DFT results

Mg₅ZnO₆ (space group P4/mmm) (+3% (001) biaxial strain, out-of-plane dimension fixed) was studied in rigid-ion Morse (force field), where its total energy per atom referenced to zero strain equals 18.89 meV per atom and its ⟨σ∥⟩ (tension positive) equals 9.707 GPa.
spinel magnesium orthosilicate (-3.6% (001) biaxial strain, out-of-plane dimension fixed) was studied in DFT (PBEsol), where its total energy per atom referenced to zero strain equals 36.77 meV per atom and its ⟨σ∥⟩ (tension positive) equals -18.96 GPa.
TiCoGe (space group P6̄2m) (+3.6% (0001) biaxial strain, out-of-plane dimension fixed) was studied in PET-OMat-S (machine-learned potential), where its total energy per atom referenced to zero strain equals 35.61 meV per atom and its ⟨σ∥⟩ (tension positive) equals 10.53 GPa.
InGa₂BSb₄ (space group Pm) (+2% biaxial strain parallel to (001)) was studied in MACE-MPA-0 (machine-learned potential), where its total energy per atom referenced to zero strain equals 6.124 meV per atom and its ⟨σ∥⟩ (tension positive) equals 1.710 GPa.
Within DFT (r2SCAN), InGaAlN3 (space group Cm) (+0.8% biaxial strain in the (010) plane) is found to have a total energy per atom referenced to zero strain of 1.776 meV per atom and a ⟨σ∥⟩ (tension positive) of 3.069 GPa.
Within PET-OMat-S (machine-learned potential), ScInSe₂ (space group P6₃/mmc) (-2% biaxial strain parallel to (0001)) is found to have a total energy per atom referenced to zero strain of 5.065 meV per atom and a ⟨σ∥⟩ (tension positive) of -1.623 GPa.
Within PET-OMAD-S+D3(BJ) (machine-learned potential), ordered CdS₀.₆Te₀.₄ (space group I4̄m2) (ε_[001] = -0.75%, uniaxial) is found to have a total energy per atom referenced to zero strain of 0.099 meV per atom and a uniaxial normal stress (compression negative) of -0.139 GPa.
MgCdZn₂O₄ (space group Cmmm) (shear strain of +0.75% between the [010] and [001] directions) was studied in DFT (PBEsol), where its total energy per atom referenced to zero strain equals 0.044 meV per atom and its shear stress equals 0.164 GPa.
Within non-SCC DFTB (tight binding), stishovite (silica) (ε_[100] = -2%, uniaxial) is found to have a total energy per atom referenced to zero strain of 2.918 meV per atom and a uniaxial normal stress (compression negative) of -6.189 GPa.
VRhZn (space group P4/nmm) (-2% biaxial strain parallel to (001)) was studied in DFT (PBEsol), where its total energy per atom referenced to zero strain equals 8.271 meV per atom and its ⟨σ∥⟩ (tension positive) equals -5.011 GPa.
Within DFT (PBEsol), In2Si2S3O3 (space group P1) (+2% uniaxial strain along [001]) is found to have a total energy per atom referenced to zero strain of 1.787 meV per atom and a uniaxial normal stress (compression negative) of 1.680 GPa.
Cd₃Hg₂Zn₃S₈ (space group P3m1) (-2% biaxial strain parallel to (0001)) was studied in PET-MAD-S 1.6+D3(BJ) (machine-learned potential), where its total energy per atom referenced to zero strain equals 5.794 meV per atom and its ⟨σ∥⟩ (tension positive) equals -2.062 GPa.
Within r²SCAN+rVV10, SnCl2 (space group C2/m) (+1.2% biaxial strain in the (100) plane) is found to have a total energy per atom referenced to zero strain of 0.649 meV per atom and a ⟨σ∥⟩ (tension positive) of 0.328 GPa.
Within DFT (r2SCAN), Zn₂SnSiAs₄ (space group I4̄2m) (-1.6% biaxial strain parallel to (001)) is found to have a total energy per atom referenced to zero strain of 4.229 meV per atom and a ⟨σ∥⟩ (tension positive) of -1.865 GPa.
Within DFT (PBEsol), ZrTiPt₂Si₂ (space group P4̄m2) (-0.8% biaxial strain parallel to (100)) is found to have a total energy per atom referenced to zero strain of 2.132 meV per atom and a ⟨σ∥⟩ (tension positive) of -2.451 GPa.
Sn2Si3C4Ge (space group P3m1) (+1% uniaxial strain along [11-20]) was studied in PET-MAD-S 1.6 (machine-learned potential), where its total energy per atom referenced to zero strain equals 0.967 meV per atom and its uniaxial normal stress (compression negative) equals 2.150 GPa.
Within rigid-ion Morse (force field), akimotoite (magnesium metasilicate) (+1.5% uniaxial deformation along [11̄00], cell otherwise fixed) is found to have a total energy per atom referenced to zero strain of 2.208 meV per atom and a uniaxial normal stress (compression negative) of 4.898 GPa.
Cs₂SrPb₂Se₄ (space group C2/m) (-0.5% biaxial strain parallel to (001)) was studied in r²SCAN+rVV10, where its total energy per atom referenced to zero strain equals 0.249 meV per atom and its ⟨σ∥⟩ (tension positive) equals -0.223 GPa.
V₂MoO₈ (space group Cmm2) (ε_[001] = -2%, uniaxial) was studied in DFT (PBEsol), where its total energy per atom referenced to zero strain equals 0.860 meV per atom and its uniaxial normal stress (compression negative) equals -1.165 GPa.
Within r²SCAN+rVV10, scandium(III) sulfide (space group R3̄c) (-0.8% biaxial strain parallel to (112̄0)) is found to have a total energy per atom referenced to zero strain of 1.151 meV per atom and a ⟨σ∥⟩ (tension positive) of -1.102 GPa.
Within DFT (PBEsol), aluminum arsenide (+0.75% biaxial strain parallel to (001)) is found to have a total energy per atom referenced to zero strain of 0.818 meV per atom and a ⟨σ∥⟩ (tension positive) of 0.785 GPa.
Within rVV10, beta-vanadium pentoxide (+2.4% uniaxial deformation along [100], cell otherwise fixed) is found to have a total energy per atom referenced to zero strain of 3.090 meV per atom and a uniaxial normal stress (compression negative) of 3.264 GPa.
Within DFT (PBEsol), β-TaNO (space group P2₁/c) (-1% biaxial strain parallel to (001)) is found to have a total energy per atom referenced to zero strain of 3.753 meV per atom and a ⟨σ∥⟩ (tension positive) of -5.748 GPa.
Within DFT (PBEsol), SrCuSeF (space group P4/nmm) (+2% uniaxial strain along [110], other dimensions held) is found to have a total energy per atom referenced to zero strain of 2.202 meV per atom and a uniaxial normal stress (compression negative) of 1.950 GPa.
Ge₂Si (space group I4₁/amd) (-1% biaxial strain parallel to (110)) was studied in DFT-LDA, where its total energy per atom referenced to zero strain equals 2.078 meV per atom and its ⟨σ∥⟩ (tension positive) equals -1.538 GPa.
Within DFT-LDA, cinnabar (mercury sulfide) (shear strain of +0.75% between the [0001] and [11̄00] directions) is found to have a total energy per atom referenced to zero strain of 0.121 meV per atom and a shear stress of 0.250 GPa.
Within DFT-LDA, Zn4SSeTe2 (space group Cm) (-1.5% uniaxial strain along [010]) is found to have a total energy per atom referenced to zero strain of 1.372 meV per atom and a uniaxial normal stress (compression negative) of -1.244 GPa.
MgGa2SiN4 (space group I-42m) (+3% biaxial strain in the (001) plane) was studied in DFT (r2SCAN), where its total energy per atom referenced to zero strain equals 12.99 meV per atom and its ⟨σ∥⟩ (tension positive) equals 6.276 GPa.
Within r²SCAN+rVV10, BaPbI (space group R3̄m) (ε_[112̄0] = +3%, uniaxial) is found to have a total energy per atom referenced to zero strain of 2.751 meV per atom and a uniaxial normal stress (compression negative) of 0.674 GPa.
MgCd₂S₃ (space group P3̄m1) (+3% biaxial strain parallel to (0001)) was studied in PET-MAD-S 1.6 (machine-learned potential), where its total energy per atom referenced to zero strain equals 15.00 meV per atom and its ⟨σ∥⟩ (tension positive) equals 3.989 GPa.
Al₂GeTe (space group I4̄2d) (shear strain of +0.75% between the [100] and [001] directions) was studied in PET-MAD-S 1.6 (machine-learned potential), where its total energy per atom referenced to zero strain equals 0.178 meV per atom and its shear stress equals 0.302 GPa.
Within DFT (PBEsol), SnGeSTe (space group R3m) (+2.4% (0001) biaxial strain, out-of-plane dimension fixed) is found to have a total energy per atom referenced to zero strain of 10.10 meV per atom and a ⟨σ∥⟩ (tension positive) of 2.689 GPa.